First-principles data

The initial uptake of tricarbonyl(2,3-dimethylbutadiene)ruthenium after the inhibitor 3-hexyne (100 Pa; a full layer wherever it stays) on bare TiN(100) versus amorphous Si3N4 with 4.3 NH2 and 4.3 NH per nm² (precursor at 10 Pa) was studied in transition-state theory on r²SCAN+rVV10 (no better than guessing on published processes) (remark: this method missed its lab check on sticking probabilities; first steps on ideal surfaces, not a film's selectivity; one patch of a glass that a learned potential made; the limits are for a further step that takes 1 s or no time; the slab has a lower form; this approach missed its lab check on selectivity; uptake on TiN(100) is rough), where its lower limit of log10(uptake rate on TiN(100) / uptake rate on Si3N4) at 150 °C equals -11.0, its lower limit of log10(uptake rate on TiN(100) / uptake rate on Si3N4) at 250 °C equals -12.0, its lower limit of log10(uptake rate on TiN(100) / uptake rate on Si3N4) at 350 °C equals -12.6, its upper end of the estimated range of log10 of the TiN(100)-to-Si3N4 uptake rate ratio at 150 °C equals -7.6, its upper end of the estimated range of log10 of the TiN(100)-to-Si3N4 uptake rate ratio at 250 °C equals -6.6 and its upper end of the estimated range of log10 of the TiN(100)-to-Si3N4 uptake rate ratio at 350 °C equals -5.9.